InMe3 adsorbed on bare monoclinic HfO2(-111), coverage 0.76 per nm², intact / RPA@PBEsol//r²SCAN+rVV10 (remark: not checked against measurements) / Ead (negative values indicate attraction to the surface): -1.31 eV
beta-silicon nitride (#176), native N interstitial (Nᵢ), net spin 1 μB at charge -2 and 0 μB at charge -3, in a metastable form at charge -3 / r²SCAN (remark: one charge is never the lowest (negative U); such energies were too low in their lab check) / vertical photoluminescence energy for electron capture at charge -2: 0.25 eV / vertical electron photoionization energy of the defect in charge state -3: 3.77 eV / vertical luminescence energy for valence-band hole capture, initial defect charge -3: 1.22 eV / E_abs for hole photoemission to the valence band from q = -2 (vertical): 4.74 eV